Calculations on tetragonal Li₂HfTiIr₂Sn₂ in P4̄m2, #115 with r2SCAN yield a splitting of the top two valence bands of 0.02 eV.
Calculations on rhombohedral PbMg₃(CO₃)₄ in R32, #155 with r2SCAN yield a splitting of the top two valence bands of 0.29 eV.
Calculations on PbSO3 in P21/m with r2SCAN yield a splitting of the top two valence bands of 0.29 eV.
Calculations on rhombohedral barium zinc oxide in R3̄m, #166 with r2SCAN yield a splitting of the top two valence bands of 0.00 eV.
Calculations on Ag2Nb4O11 in R-3c with r2SCAN yield a splitting of the top two valence bands of 0.00 eV.
With r2SCAN+rVV10, we obtain for orthorhombic NaLiGeBr₄ in Imma, #74 a splitting of the top two valence bands of 0.11 eV.
Calculations on monoclinic Bi₅TiNbWO₁₅ in C2, #5 with r2SCAN yield a splitting of the top two valence bands of 0.15 eV.
With r2SCAN+rVV10, we obtain for monoclinic C₆H₁₂N₂S₂ in P2₁/c, #14 a splitting of the top two valence bands of 0.12 eV.
With r2SCAN+rVV10, we obtain for rhombohedral RbBiSeS in R3m, #160 a splitting of the top two valence bands of 0.48 eV.
With r2SCAN+rVV10, we obtain for orthorhombic C₄H₄N₆S₄Zn in P2₁2₁2₁, #19 a splitting of the top two valence bands of 0.00 eV.
Calculations on CsAs2S4 in P-1 with r2SCAN+rVV10 yield a splitting of the top two valence bands of 0.14 eV.
With r2SCAN, we obtain for BaAlBO4 in Cm a splitting of the top two valence bands of 0.05 eV.